compound & symmetry & experiment & method & result \\
\hline
Tl2Hg3Se3S & C2 & - & r2SCAN+rVV10 & volumetric mass density 8.70 g/cm³; ΔE vs. competing phases 3 meV per atom; cohesive energy E_c 2.34 eV atom⁻¹ \\
LiCoRhSb & P4/nmm & - & r2SCAN & volumetric mass density 8.85 g/cm³; ΔE vs. competing phases 150 meV per atom; cohesive energy E_c 3.89 eV atom⁻¹; DOS at the Fermi level 0.36 per eV per atom \\
Rb2Ba(O2)2 & Ibam & - & r2SCAN & volumetric mass density 4.44 g/cm³; ΔE vs. competing phases 18 meV per atom; cohesive energy E_c 3.65 eV atom⁻¹ \\
Pb5S2I6 & C2/m & density = 6.743 g/cm³ (monoclinic, calculated from X-ray cell) & r2SCAN+rVV10 & volumetric mass density 6.65 g/cm³; ΔE vs. competing phases -5 meV per atom; cohesive energy E_c 3.06 eV atom⁻¹ \\
Ge & I4/mmm & Ge (Fd-3m): cohesive energy = 372 kJ/mol (bulk heat of sublimation); Ge (phase not stated): density = 5.33 g/cm³ (77 K) & r2SCAN & volumetric mass density 5.87 g/cm³; ΔE vs. competing phases 300 meV per atom; cohesive energy E_c 3.58 eV atom⁻¹; DOS at the Fermi level 0.36 per eV per atom \\
ordered Na0.5Li1.5AuBi & Pm & - & r2SCAN & volumetric mass density 7.80 g/cm³; ΔE vs. competing phases 25 meV per atom; cohesive energy E_c 2.60 eV atom⁻¹; DOS at the Fermi level 0.03 per eV per atom \\
Cs2V2ClF5 & Amm2 & - & r2SCAN+U & volumetric mass density 4.01 g/cm³; ΔE vs. competing phases 55 meV per atom \\
RbLi2NiF6 & P-1 & - & r2SCAN+U & volumetric mass density 3.53 g/cm³; ΔE vs. competing phases 80 meV per atom \\
RbNi(SeH)Se & Pnma & - & r2SCAN+rVV10 & volumetric mass density 4.16 g/cm³; ΔE vs. competing phases 95 meV per atom; cohesive energy E_c 3.24 eV atom⁻¹ \\
Mn2PtBe2 & I4/mmm & - & r2SCAN+rVV10 & volumetric mass density 9.13 g/cm³; ΔE vs. competing phases 156 meV per atom; cohesive energy E_c 4.48 eV atom⁻¹; DOS at the Fermi level 0.47 per eV per atom \\
BaFeCuAs2 & P21/c & - & r2SCAN & volumetric mass density 6.29 g/cm³; cohesive energy E_c 3.96 eV atom⁻¹; DOS at the Fermi level 0.08 per eV per atom \\
Sc2W3O12 & R3 & Sc2W3O12 (Pbcn): density = 4.49 g/cm³ & r2SCAN & volumetric mass density 4.06 g/cm³; ΔE vs. competing phases 55 meV per atom; cohesive energy E_c 6.62 eV atom⁻¹ \\
UO2Cl2 & I4/mmm & UO2Cl2 (Pnma): density = 5.28 g/cm³ & r2SCAN & volumetric mass density 4.43 g/cm³; ΔE vs. competing phases 75 meV per atom; cohesive energy E_c 5.30 eV atom⁻¹ \\
K2FeO3 & P21/c & - & r2SCAN+U & volumetric mass density 3.28 g/cm³; ΔE vs. competing phases 14 meV per atom \\
TlPb2BiO4 & P4/nmm & - & r2SCAN+rVV10 & volumetric mass density 7.00 g/cm³; ΔE vs. competing phases 75 meV per atom; cohesive energy E_c 3.93 eV atom⁻¹ \\
PbBeO3 & R-3c & - & r2SCAN & volumetric mass density 7.75 g/cm³; ΔE vs. competing phases 97 meV per atom; cohesive energy E_c 4.70 eV atom⁻¹ \\
PrFe2Si2 & I4/mmm & - & PBE & volumetric mass density 6.41 g/cm³; ΔE vs. competing phases -57 meV per atom; DOS at the Fermi level 0.69 per eV per atom \\
CoSn & P6/mmm & - & r2SCAN & volumetric mass density 8.88 g/cm³ \\
CaLaReO6 & Aea2 & - & r2SCAN & volumetric mass density 5.52 g/cm³; cohesive energy E_c 6.08 eV atom⁻¹ \\
Mn2B6O11 & P4bm & - & r2SCAN+U & volumetric mass density 3.72 g/cm³; ΔE vs. competing phases 132 meV per atom \\
chromium(II) iodide (CrI2) & I41/amd & CrI2 (phase not stated): density = 5.2 g/cm³, cohesive energy = 2.65 eV per atom (heats of formation) & r2SCAN+rVV10 & volumetric mass density 5.13 g/cm³; ΔE vs. competing phases -17 meV per atom; cohesive energy E_c 2.81 eV atom⁻¹ \\
LiRuO3 & R-3 & - & r2SCAN & volumetric mass density 4.91 g/cm³; ΔE vs. competing phases 14 meV per atom; cohesive energy E_c 4.73 eV atom⁻¹ \\
Na4Mo3S8 & R3m & - & LDA & volumetric mass density 4.05 g/cm³ \\
RbMnPdBr5 & P21/m & - & r2SCAN+U+rVV10 & volumetric mass density 4.45 g/cm³ \\